TiTa4Fe5 (No. 123), (001) in-plane biaxial strain of +2.4%
functional: DFT-PBEsol
volume: 13.9 Å³ per atom

LiCuAg3Zn4 (No. 44), (010) in-plane biaxial strain of +1.5%
functional: r2SCAN+SOC
density of states within about 0.2 eV of the Fermi level: 0.256 states/eV per atom

TlYbO2 (No. 166)
functional: MACE-MPA-0 (machine-learned potential)
remark: doubtful: it relaxed to a cell whose proportions differ from the given one's by over 8%
formation energy: -1.99 eV per atom

Mg2Pd5Ag3Au2 (No. 8), under an applied pressure of 5 GPa
functional: DFT-HSE06
calculated band gap: 0.00 eV

Cu2B2SSe3 (No. 1)
functional: DFT-HSE06
density: 5.349 g/cm³
mean distance to the nearest neighbour: 2.090 Å
lattice constant a: 5.988 Å
lattice constant b: 5.989 Å
lattice constant c: 7.432 Å

La4Au3Li (No. 25)
functional: DFT-HSE06
density of states within about 0.2 eV of the Fermi level: 0.710 states/eV per atom

KLuS2 (R-3m)
functional: DSH
calculated smallest direct gap: 5.042 eV

rhombohedral boron subnitride B13N2
functional: DFT (LDA)
remark: doubtful: it includes the strain energy of another functional's geometry
formation energy: -0.29 eV per atom

Ni4Cu3Zn (No. 139)
functional: MACE-MPA-0 (machine-learned potential)
bulk modulus: 154 GPa

KMnVF6 (No. 149), (0001) in-plane biaxial strain of -3%
functional: DFT-HSE06
strain normal to the (0001) plane: 3.855 %

RbBrI6 (R-3m)
functional: HLE16
mean electron effective mass: 0.35 electron masses

C4H12I4N2 (No. 2), under an applied pressure of 1.5 GPa
functional: DD-r2SCANH
calculated smallest direct gap: 3.503 eV

Ru2Ni (No. 63)
functional: DFT-PBEsol
density of states within about 0.2 eV of the Fermi level: 1.111 states/eV per atom
shear modulus (Hill average): 151.4 GPa
Young's modulus (Hill average): 389.2 GPa
Poisson's ratio (Hill average): 0.285
longitudinal speed of sound in a polycrystal: 6.590 km/s
transverse speed of sound in a polycrystal: 3.612 km/s

Ni2Ge (No. 189), (0001) in-plane biaxial strain of +2%, no out-of-plane cell relaxation
functional: DFT-PBEsol
density of states within about 0.2 eV of the Fermi level: 0.460 states/eV per atom
energy relative to the unstrained cell: 12.61 meV/atom
mean in-plane stress, positive in tension: 8.536 GPa

L12 Ni3Si, (110) in-plane biaxial strain of -2%
functional: AM05
density of states within about 0.2 eV of the Fermi level: 0.533 states/eV per atom
mean Fermi velocity: 1.549 10⁵ m/s
energy relative to the unstrained cell: 11.05 meV/atom
mean in-plane stress, positive in tension: -9.770 GPa

YCoZn4 (No. 216)
functional: DFT-HSE06
onset of strong absorption (10 per μm): 1.069 eV
reflectance at 589 nm: 58.98 %
refractive index at 589 nm: 4.943
extinction coefficient at 589 nm: 3.588
refractive index at 193 nm: 1.021
extinction coefficient at 193 nm: 1.842